Simulation summary

DFT (PBEsol) run on two-layer pseudowollastonite (CaSiO3) (C2/c), +1% biaxial strain in the (001) plane finished: lowest q = 0 optical phonon frequency ν_opt (minus sign if imaginary) = 55.07 cm^-1, direction-averaged optical dielectric constant = 2.896, direction-averaged n(0) = 1.702; vs measured: unstrained CaSiO3 (pseudowollastonite, C2/c): refractive index 1.611 (at 589 nm)